1. Sc4AsSb2Bi in No. 10: PET-MAD-S 1.6 (machine-learned potential) ΔEf -1.15 eV/atom
2. Sc-Au-In compound Sc2AuIn in No. 123: PET-OMat-S (machine-learned potential) ΔEf -0.63 eV/atom
3. Hf-Ir-Ni compound Hf2IrNi3 in No. 166: PET-OMat-S (machine-learned potential) ΔEf -0.62 eV/atom
4. ordered In1.5Ga0.5Sb in No. 164: rSCAN ΔEf 0.06 eV/atom
5. lithium yttrium sulfide (LiYS2) in No. 141: PET-OMat-S (machine-learned potential) ΔEf -1.87 eV/atom
6. ordered Cs0.5K0.5H in No. 160: MACE-MPA-0+D3(BJ) (machine-learned potential) ΔEf -0.28 eV/atom
7. ZrBa6Se5O3 in No. 42: MACE-MPA-0 (machine-learned potential) ΔEf -2.20 eV/atom
8. ZnCd3Te3Se in R3m: DFT (PBEsol) ΔEf -0.42 eV/atom
9. molybdenum ruthenium silicide (MoRuSi) in No. 107: TM ΔEf -0.48 eV/atom
10. ordered Ta3Se0.5S0.5 in No. 200: SevenNet-l3i5 (machine-learned potential) ΔEf -0.02 eV/atom
11. vanadium gallium fluoride (VGa2F4) in No. 139: DFT-LDA (remark: doubtful: it includes the strain energy of another functional's geometry) ΔEf -2.16 eV/atom
12. Pb3GeS3Se in No. 47: HSE06 hybrid DFT ΔEf -0.42 eV/atom
13. In3SeS in No. 10: HSE06 hybrid DFT ΔEf -0.41 eV/atom
14. KCsH2I4 in No. 97: HSE06 hybrid DFT ΔEf -0.89 eV/atom
15. Ga2In2Se3S in No. 6: HSE06 hybrid DFT ΔEf -0.54 eV/atom
16. V2Zr4CN5 in No. 156: HSE06 hybrid DFT (remark: doubtful: it includes the strain energy of another functional's geometry) ΔEf -1.23 eV/atom